## cubic Y2O3 (Ia-3), Al on Y's site next to Ge on Y's site, charge 0, spin 1/2, on the Y site with 6 O at a mean 2.28 Å and the Y site with 6 O at a mean 2.28 Å, about C1 symmetry, nucleus: Ge with 3 O at 1.82 to 1.89 Å, part of the defect and with the most spin
HSE06 results
remark: this charge is never the stable one
⁷³Ge quadrupolar coupling constant: 20.4 MHz
quadrupole asymmetry parameter: 0.78
N↑ − N↓ in the atom's Voronoi cell: 0.499 electrons
s-orbital spin population in the atom's PAW sphere: 0.227 electrons
site-projected net spin of p character (PAW sphere): 0.142 electrons
Nd↑ − Nd↓ in the atom's PAW sphere: 0.005 electrons

## C (Fd-3m), B on C's site next to Ge on C's site, charge 0, spin 1/2, about C3v symmetry, nucleus: Ge with 3 C at 1.78 Å and 1 B at 1.86 Å, part of the defect, 1.86 Å from the atom with the most spin
DD-PBE0 on HSE06 geometries results
⁷³Ge quadrupolar coupling constant: -48.0 MHz
N↑ − N↓ in the atom's Voronoi cell: 0.182 electrons

## argutite (GeO₂), vanadium-on-Ge substitution, charge 0, spin 1/2, about D2h symmetry, nucleus: Ge with 6 O at 1.88 to 1.91 Å, 3.43 Å from the atom with the most spin, mean of 4 alike
PBEsol on HSE06 geometries results
⁷³Ge quadrupolar coupling constant: 14.8 MHz
N↑ − N↓ in the atom's Voronoi cell: 0.004 electrons

## periclase (MgO), Ge-on-Mg substitution (Ge_Mg), charge +1, spin 1/2, about Oh symmetry, nucleus: Ge with 6 O at 2.07 to 2.11 Å, part of the defect and with the most spin
DD-PBE0 on HSE06 geometries results
remark: this charge is never the stable one
⁷³Ge quadrupolar coupling constant: 0.00 MHz
N↑ − N↓ in the atom's Voronoi cell: 0.361 electrons